Calculated properties

USbSe4 (space group C2/m) / r2SCAN meta-GGA / cell volume per atom 31 Å³/atom
manganese palladium sulfide (Mn₅PdS₈) (space group C2/m) / r2SCAN meta-GGA / cell volume per atom 19 Å³/atom
CaMg15Zn16S32 (space group I-4m2) / r²SCANh / cell volume per atom 21 Å³/atom
hafnium selenide (Hf₃Se₅) (space group P31m) / vdW-DF-cx / cell volume per atom 26 Å³/atom